Simulation summary

AgLaSn [P6$_{3}$/mmc, hexagonal], in the MgLaSn lattice by optB88-vdW => DOS within ~0.2 eV of E$_{F}$ 0.554 states/eV per atom
CoPtAl$_{2}$ [Pmc2$_{1}$, orthorhombic] by HISS => DOS within ~0.2 eV of E$_{F}$ 0.287 states/eV per atom
Hf$_{2}$TiTe$_{6}$ [C2/m, monoclinic] by rVV10 => DOS within ~0.2 eV of E$_{F}$ 0.364 states/eV per atom, Voigt–Reuss–Hill shear modulus 18.80 GPa, Young's modulus (Voigt–Reuss–Hill average) 46.73 GPa, Hill-averaged Poisson ratio 0.243
CaLiAl [P-62m] by DFT-LDA (remark: doubtful) => DOS within ~0.2 eV of E$_{F}$ 1.040 states/eV per atom
Zr$_{3}$NbAg$_{2}$ [P4/mmm, tetragonal], in the Zr$_{3}$NbPd$_{2}$ lattice by r2SCAN-L => DOS within ~0.2 eV of E$_{F}$ 1.148 states/eV per atom
LiPtIn$_{2}$ [Fm$\bar{3}$m, cubic] by DFT-LDA => DOS within ~0.2 eV of E$_{F}$ 0.243 states/eV per atom, average Fermi velocity 10.98 10⁵ m/s
CaIrGa3 [I4mm], on the lattice of CaIrSn3 by DFT-LDA (remark: doubtful: a control may not isolate what it is meant to, or may not be quite as described) => DOS within ~0.2 eV of E$_{F}$ 0.527 states/eV per atom
Ni$_{8}$N [Fm$\bar{3}$m, cubic] by optB86b-vdW => DOS within ~0.2 eV of E$_{F}$ 1.404 states/eV per atom, spin polarization near the Fermi level -40.12 %, maximum site-projected spin moment 0.604 μB